{"formula": "tetragonal SnMg₂S₄", "sg": "I4̄", "xc": "r²SCAN+rVV10", "formation energy per atom [eV per atom]": -1.10}
{"formula": "orthorhombic Ca₄P₂Se", "sg": "Pnma", "xc": "r2SCAN", "formation energy per atom [eV per atom]": -1.60}
{"formula": "orthorhombic RhPd₅Ca₆F₂₄", "sg": "Fmmm", "xc": "HSE06", "formation energy per atom [eV per atom]": -2.75}
{"formula": "triclinic TlGeSe₃", "sg": "P1", "xc": "r2SCAN", "formation energy per atom [eV per atom]": -0.35}